monoclinic ZrO2 (P21/c), Ge on Zr's site next to Si on Zr's site, charge -2, C1 symmetry, local vibrational mode: the 2nd highest of 3 by DFT-r2SCAN (remark: its lab check passed, but had no case like this; the structure may be metastable in r2SCAN) -> Δω$_{harm}$ (²⁸Si→³⁰Si at defect Si) -9.3 cm-1
α-quartz germanium oxide, $\mathrm{Si_{Ge}}$, charge 0, C2 symmetry, local vibrational mode: the 10th highest of 10, in a phonon gap by DFT-r2SCAN (remark: its lab check passed, but had no case like this) -> Δω$_{harm}$ (²⁸Si→³⁰Si at defect Si) -1.9 cm-1
Ge (germanium), $\mathrm{N_{Ge}}$–$\mathrm{O_{i}}$ complex, at the measured lattice, charge +1, Cs symmetry, local vibrational mode: the 2nd highest of 5 by DFT-r2SCAN -> isotopic shift in harmonic frequency when the defect's ¹⁶O is replaced by ¹⁸O -1.9 cm-1, harmonic ¹⁴N → ¹⁵N isotope shift for the defect N atom -14.8 cm-1
wurtzite GaN (P63mc), Sn on Ga's site next to interstitial N, charge 0, C1 but nearly Cs symmetry, local vibrational mode: the 2nd highest of 4 by DFT-r2SCAN -> harmonic ¹⁴N → ¹⁵N isotope shift for the defect N atom -10.0 cm-1, harmonic isotopic shift on substituting ¹⁵N for ¹⁴N at a site 1.57 Å from the defect's N -11.1 cm-1
bixbyite yttrium(III) oxide, $\mathrm{Ge_{Y}}$–$\mathrm{Si_{Y}}$ complex, charge 0, C1 symmetry, local vibrational mode: the highest of 4, mainly a stretch of O-Si by DFT-r2SCAN (remark: its lab check passed, but had no case like this) -> Δω$_{harm}$ (²⁸Si→³⁰Si at defect Si) -12.3 cm-1, change in harmonic vibrational frequency on ¹⁸O labelling of one ¹⁶O lying 1.65 Å from the Si of the defect -22.3 cm-1
4H-carborundum, $\mathrm{Ga_{Si}}$–$\mathrm{Mg_{Si}}$ complex, 4H polytype, charge 0, Cs symmetry, local vibrational mode: the highest of 3, mostly of atoms other than the defect's Mg, in a phonon gap by DFT-r2SCAN (remark: its lab check passed, but had no case like this) -> harmonic isotopic frequency shift on replacing ²⁴Mg with ²⁶Mg at the defect's Mg site -1.3 cm-1, Δν$_{harm}$ (¹²C→¹³C, one C at 2.10 Å from defect Mg) -14.0 cm-1